Computed values

[r2SCAN meta-GGA] HfLa2O5 (#62): principal component of the electric field gradient at the hafnium site = -20.5 ×10²¹ V/m², quadrupole asymmetry parameter for hafnium = 0.79, magnitude of e²qQ/h at the Hf site = 1667 MHz, max. NQR freq. (Hf) = 333 MHz
[r2SCAN + spin-orbit coupling] MoKRbSe4 (#11): SOC-induced valence-band spin splitting = 0.00 meV, k-linear spin-splitting coefficient of the valence band = 0.00 eV Å, spin splitting of the conduction band = 0.00 meV, coefficient α of the linear-in-k spin splitting in the conduction band = 0.00 eV Å
[r2SCAN+rVV10] AuSiTe (#12): g(E_F) = 0.29 per eV per atom
[r2SCAN meta-GGA] Pd2Mg2Sc3 (#12): stiffness matrix element C44 = 35.7 GPa, stiffness matrix element C55 = 29.6 GPa, stiffness matrix element C66 = 40.7 GPa, stiffness matrix element C15 = -3.6 GPa, stiffness matrix element C25 = 2.2 GPa, stiffness matrix element C35 = 14.2 GPa
[HSE06 hybrid DFT] RuSe (#129): calculated E_g = 0.00 eV
[r2SCAN meta-GGA] PtLaCa2Sr (#123): average net Bader charge per Sr atom = 0.68 e, average net Bader charge per Ca atom = 1.17 e, average net Bader charge per La atom = 0.04 e, average net Bader charge per Pt atom = -3.06 e
[r2SCAN+rVV10] BaCa2BiAs (P4mm): K_0 = 27 GPa
[r2SCAN meta-GGA] Zr6Cu5Ga (Immm): principal component of the electric field gradient at the gallium site = -0.89 ×10²¹ V/m², quadrupole asymmetry parameter for gallium = 0.29, magnitude of e²qQ/h at the Ga site = 3.70 MHz, max. NQR freq. (Ga) = 1.88 MHz